{"compound": "B2 ScRu", "space_group": "Pm-3m", "system": "-1.5% biaxial strain in the (001) plane", "method": "PW91", "DOS near E_F (about ±0.2 eV) [states/eV per atom]": 0.910, "average electron speed at the Fermi level [10⁵ m/s]": 5.152}
{"compound": "tetragonal TiMoN", "space_group": "I-4m2", "system": "+0.8% biaxial strain in the (001) plane", "method": "LAK", "DOS near E_F (about ±0.2 eV) [states/eV per atom]": 0.470}